| Formula | System | Method | Remark | Molecular E_ads, negative for exothermic adsorption [eV] |
|---|---|---|---|---|
| amorphous Al2O3 surface with an OH density of 7.2 nm⁻² | MoO2Cl2 adsorbed on a full inhibitor layer of (diethylamino)trimethylsilane (bound by SiMe3(NEt2) + H* → SiC3H9* + C4H11N; 2.7 per nm²), less one molecule per cell,, supercell area of 1.11 nm² | HSE06-D3(BJ)//r2SCAN+rVV10 | not checked against measurements; one patch of a glass that a learned potential made; the slab has a lower form | -1.26 |
| amorphous SiO2 with 4.1 OH per nm² | tris(dimethylamino)silane adsorbed on a full inhibitor layer of (dimethylamino)trimethylsilane (bound by SiMe3(NMe2) + H* → SiC3H9* + C2H7N; 2.8 per nm²), 1.45 nm² cell | HSE06-D3(BJ)//r2SCAN+rVV10 | not checked against measurements; one patch of a glass that a learned potential made; the slab has a lower form | -0.67 |
| bare Ru(0001) | ethanethiol adsorbed, 1.01 nm² cell | RPBE//r2SCAN+rVV10 | not checked against measurements | -0.70 |
| bare W(110) | methanethiol adsorbed, 1.13 nm² cell | optB88-vdW//r2SCAN+rVV10 | not checked against measurements | -1.55 |
| TiN(111), with a full layer of O in the places of the next N, and H on one O in three | WF6 adsorbed, 0.93 nm² cell | rev-vdW-DF2//r2SCAN+rVV10 | not checked against measurements; crowded by its periodic images; the adsorbed molecule is an ion | -0.76 |
| amorphous HfO2 surface with an OH density of 6.7 nm⁻² | bis(ethylcyclopentadienyl)ruthenium adsorbed on a full inhibitor layer of trimethoxy(propyl)silane (bound by Si(nPr)(OMe)3 + H* → SiC5H13O2* + CH4O; 2.5 per nm²), less one molecule per cell,, supercell area of 1.19 nm² | ωB97M-V//r2SCAN+rVV10 | not checked against measurements; one patch of a glass that a learned potential made | -1.15 |
| NH2/NH-terminated amorphous Si3N4 (4.3 NH2/nm², 4.3 NH/nm²) | bis(cyclopentadienyl)ruthenium adsorbed on a full inhibitor layer of butanal (bound by butanal → C4H8O*; 0.9 per nm²), supercell area of 1.16 nm² | r2SCAN+rVV10 | not checked against measurements; one patch of a glass that a learned potential made; the slab has a lower form | -0.92 |
| clean (111) facet of Cu | HfCl4 adsorbed on a full inhibitor layer of acetic acid (bound by AcOH → C2H3O2* + ½ H2; 6.7 per nm²), supercell area of 1.48 nm² | optB88-vdW//r2SCAN+rVV10 | not checked against measurements; the inhibitors move aside, over an unknown barrier | -0.94 |
| clean (110) facet of Mo | MoCl5 adsorbed on a full inhibitor layer of diethyl sulfide (bound by Et2S → C2H5S* + C2H5*; 2.6 per nm²), less one molecule per cell,, supercell area of 1.54 nm² | r2SCAN+rVV10 | not checked against measurements; the reference layer relaxed to a lower form | -6.62 |